Simulation summary

hexagonal La2O3 [P-3m1], Sc on La's site, charge -1, spin 1/2, about Cs symmetry, nucleus: La with 7 O at 2.39 to 2.84 Å, 3.75 Å from the atom with the most spin, mean of 2 alike / r2SCAN on HSE06 geometries (remark: hardly checked against measurements for such a metal; the cell is far too small for this state; the orbital term is left out, and may be large; the isotropic part lacks core polarization) / isotropic hyperfine constant a_iso of ¹³⁹La: 4.71 MHz / ¹³⁹La dipolar hyperfine term A_dip (A∥ = A_iso + 2A_dip): 5.93 MHz